Simulation summary

We ran HSE06 on fluoborite (Mg<sub>3</sub>(BO<sub>3</sub>)F<sub>3</sub>) and found that its calculated lowest direct bandgap is 7.65 eV.

When orthorhombic WTa₂CN₂ (Amm2) is calculated with r2SCAN, the modulus of rigidity is 197 GPa and the modulus of elasticity in tension is 492 GPa.

We ran phonons at Γ and the response to a field (r²SCAN+rVV10) on PbSnGe<sub>2</sub>Te<sub>4</sub> (#160) (temperature: 900, bands: hse06, carriers: electrons, doping: 19) and found that its low-frequency dielectric constant used as input to AMSET is 194.6 and its ħω_po is 17 meV.

When Rb<sub>4</sub>Pt (#63) is calculated with r²SCAN+rVV10, the modulus of rigidity is 3 GPa and the modulus of elasticity in tension is 7 GPa.

When Cs<sub>12</sub>BaSn<sub>5</sub>I<sub>12</sub> (#156) is calculated with r2SCAN, the mass density is 4.01 g/cm^3, the energy above the convex hull of competing phases is 36 meV per atom, the cohesive energy is 2.84 eV/atom and the density of states at the Fermi level is 0.08 per eV per atom.

We ran r²SCAN+U on LiFe<sub>2</sub>AlRh<sub>2</sub>O<sub>8</sub> (#96) (temperature: 300, grain: 50) (remark: without scattering by spins) and found that its r2SCAN+U Boltzmann-transport lattice thermal conductivity κ<sub>l</sub> along the highest-κ direction at 300 K is 21.77 W m⁻¹ K⁻¹, its average lattice thermal conductivity of the isotopically pure crystal at 300 K (BTE, r2SCAN+U) is 21.87 W m⁻¹ K⁻¹, its κ<sub>L</sub> along a at 300 K (BTE, r2SCAN+U) is 21.77 W m⁻¹ K⁻¹, its lattice thermal conductivity along the b axis at 300 K (BTE, r2SCAN+U) is 21.77 W m⁻¹ K⁻¹ and its lattice thermal conductivity along the c axis at 300 K (BTE, r2SCAN+U) is 21.72 W m⁻¹ K⁻¹.

When AlSi4C4N (Pmc21) is calculated with r2SCAN, the formation enthalpy is -0.55 eV/atom.

We ran r2SCAN on Fe<sub>3</sub>Rh<sub>2</sub>TeSe<sub>12</sub> (#11) (spin-restricted) and found that its mass density is 6.84 g/cm^3 and its cohesive energy is 3.51 eV/atom.